DFT results

A Ga atom (bonded to 5 O at 1.89 to 1.94 Å) in amorphous oxide of Ga and Zn in the atomic ratio 5:1 (no defects, quench #2) was studied in r²SCAN (remark: such values missed their lab check; a learned potential made the glass), where its ⁷¹Ga C_Q equals 14.3 MHz and its electric field gradient asymmetry parameter equals 0.18.

Within HSE06 on r2SCAN geometries, an In atom (bonded to 5 O; 2.48 Å from the defect) at interstitial H (charge +1; as a hydroxyl; nearest metals In at 2.5 Å, In at 2.7 Å, In at 2.7 Å, Ga at 2.7 Å and Ga at 2.8 Å) in glassy InGaZnO4 (remark: such values missed their lab check, which had only other elements; a learned potential made the glass) is found to have a quadrupole coupling constant C_Q of ¹¹⁵In of -303 MHz.

tetragonal (P42/nmc) ZrO2 with N on 3.12% of the anion sites and H on 3.12% of the anion sites (Zr32O60N2H2 supercell, cell shape and volume relaxed to zero stress) was studied in LDA (remark: the same calculation in r2SCAN+rVV10 missed its lab check), where its one third of the trace of the static dielectric tensor at fixed strain equals 38.7, its lowest principal static dielectric constant at constant strain equals 21.9, its intermediate principal clamped static permittivity ε^S equals 46.5 and its largest principal static dielectric constant at fixed strain equals 47.6.

Within HISS, a Hg dopant on a Ga site in GaN (M_tot = 2 μ_B at q = +1, M_tot = 1 μ_B at q = 0) (remark: such values missed their lab check) is found to have a FWHM at 0 K of the luminescence from electron capture by a centre of charge +1 of 0.36 eV.

Within ωB97M-V//r2SCAN+rVV10, Mo(CO)6 adsorbed on a full inhibitor layer of pivalic acid (bound by tBuCOOH + NH2* → C5H9O2* + NH3; 3.4 per nm²), less one molecule per cell, on amorphous Si3N4 with surface densities of 4.3 NH2 and 4.3 NH per nm² (slab cell with a surface area of 1.16 nm²) (remark: not checked against measurements; one patch of a glass that a learned potential made; the slab has a lower form) is found to have an E_ads of the molecule (negative = bound) of -0.66 eV.

Within PBEsol ΔSCF on r2SCAN+rVV10 geometries, a surface W atom (bonded to 10 W, and to Cl of the adsorbate; level with the adsorbate-free surface's top heavy atom; one of 2 alike) beside reacted MoO2Cl2 (split into ClMoO2 (on W) and Cl (on W)) on clean W(110) (0.88 nm⁻² coverage) (remark: its lab check passed, but had no case like this; other products may be lower) is found to have an E_B(W 4f7/2) (E_F = 0, calibrated to one experimental line) of 31.23 eV and a W 4f7/2 core-level shift with respect to the substrate line of -0.16 eV.

Within r²SCAN, In diffusing by the vacancy mechanism in NiSi (Pnma) (substitutional on the Si site, paired with a Si vacancy, b < a < c setting) (remark: not checked against measurements; an upper bound; activation energies built on it missed their lab check) is found to have a migration energy along [010] of 1.50 eV, an E_m (3D), upper bound of 1.75 eV and an E_saddle,max (solute hops) − E_min (solute–vacancy pair) of 0.43 eV.

An Er dopant on an In site in cubic In2O3 (Wyckoff position 24d, coordinated by 6 O at an average distance of 2.19 Å) was studied in HSE (remark: this charge state isn't settled), where its nearest-neighbour distance d_NN of Er (neighbour: O), charge +2 equals 2.19 Å, its off-center distance of the Er dopant, charge state +2 equals 0.20 Å, its nearest-neighbour distance d_NN of Er (neighbour: O), charge 0 equals 2.20 Å and its off-center distance of the Er dopant, charge state 0 equals 0.01 Å.

Within DD-r2SCAN, a Mn dopant on a La site in A-La2O3 (spin magnetic moments of 3 and 4 μB in charge states +1 and 0, respectively, metastable in charge state +1) (remark: one charge is never the lowest (negative U); may be a broken-symmetry spin state; the host also self-traps holes; such values missed their lab check) is found to have a vertical transition energy for radiative hole capture, initial charge state 0 of 0.14 eV and a vertical photoionization energy for hole emission from charge state +1 of 2.35 eV.

Within rev-vdW-DF2, outward diffusion of H at the ferromagnetic Co(0001) surface (2.1 H atoms/nm², from its most stable site up to 2.15 Å deep to that on the surface) is found to have an E_a (overall, without ZPE) of 0.16 eV, a zero-point energy correction to the barrier of 0.03 eV and a frequency prefactor evaluated at 300 °C of 9.1e+12 s⁻¹.

Within r2SCAN+rVV10 with PBEsol's Born charges and ε∞, TiO2:Al (rutile, 2 Al_Ti + 1 V_O in 16 f.u.) (single-domain (101) film held at -2% biaxial strain, 0 K, fixed cell, most favorable configuration found, space group P1, ideal rutile coordinate system) (remark: this method missed its lab check; the rutile cell can't hold a distortion that may lower it; for one orientation of the dopants; the cell is polar, so this may be a frozen ferroelectric's response; undoped rutile TiO2 comes out much too soft) is found to have a large-signal out-of-plane permittivity over ±1 MV/cm of 166, a polarisation response to a 1 MV/cm field normal to the film, in the less polarisable sense of 13.45 μC/cm2 and an energy-storage density W at 1 MV/cm normal to the film in the stiffer sense of 5.72 J/cm³.

The reaction Si-O + NH3 → Si-NH2 + H-O of one molecule with one Si-O bond in phosphosilicate glass with one P to eight Si (modelled as Si32P4O74) (at one 1.6 Å bond picked as typical, with the attacked Si bonded to 4 O, and the leaving O to 2 Si at an angle of 161° to the bond) was studied in PBE0-D3(BJ) on r2SCAN+rVV10 geometries (remark: not checked against measurements; the glass is a bond-switching model), where its energy of the pre-reaction complex relative to the gas-phase molecule and the bare glass equals -0.39 eV.